{"compound": "SrY2Sn9", "space_group": "P4/mmm", "system": "Hf substituting for Y, 1 in 4", "method": "r2SCAN+SOC", "substitution energy [eV]": 2.05}
{"compound": "Sr3GeO", "space_group": "Pnma", "system": "Se substituting for O, 1 in 8", "method": "DFT (PBEsol)", "substitution energy [eV]": 3.20}
{"compound": "In7As2Sb5", "space_group": "P1", "system": "Sn replacing In (site 1 of 7), on 1 of 14 sublattice sites", "method": "r2SCAN+rVV10", "remark": "doubtful: it includes the strain energy of another functional's geometry", "substitution energy [eV]": 0.80}
{"compound": "YCo2In", "space_group": "Pmma", "system": "Al substituting for In, 1 in 8", "method": "PET-OMat-S (machine-learned potential)", "substitution energy [eV]": -0.24}
{"compound": "MgCdTe2", "space_group": "P1", "system": "Hg replacing Cd (site 1 of 2), on 1 of 8 sublattice sites", "method": "DFT (PBEsol)", "substitution energy [eV]": 0.52}
{"compound": "In3Ga2Al3As8", "space_group": "Cm", "system": "Cd replacing Ga (site 1 of 2), on 1 of 6 sublattice sites", "method": "hybrid DFT (HSE06)", "substitution energy [eV]": 1.32}
{"compound": "hcp Y", "space_group": "P63/mmc", "system": "Ta on a lattice site, on 1 of 36 sublattice sites", "method": "r2SCAN+rVV10+SOC", "substitution energy [eV]": 1.66}
{"compound": "YNi3Zn2", "space_group": "Cmmm", "system": "La substituting for Y, 1 in 6", "method": "hybrid DFT (HSE06)", "substitution energy [eV]": 0.27}
{"compound": "Mn3Fe6PdNi2", "space_group": "P4mm", "system": "Ge replacing Ni (next to 8 Fe and 4 Mn), on 1 of 8 sublattice sites", "method": "PET-OMat-S (machine-learned potential)", "substitution energy [eV]": -0.31}
{"compound": "Hf3CP", "space_group": "Cmcm", "system": "S replacing C, on 1 of 6 sublattice sites", "method": "r2SCAN+SOC", "remark": "doubtful: it includes the strain energy of another functional's geometry", "substitution energy [eV]": -0.23}
{"compound": "fluorite-type PtSn2", "system": "Ir replacing Pt, on 1 of 8 sublattice sites", "method": "vdW-DF-C09", "remark": "doubtful: it includes the strain energy of another functional's geometry", "substitution energy [eV]": 0.48}
{"compound": "ZrTiVN3", "space_group": "P3m1", "system": "C replacing N (next to 3 Ti and 3 V), on 1 of 12 sublattice sites", "method": "PET-OMAD-S (machine-learned potential)", "substitution energy [eV]": 1.28}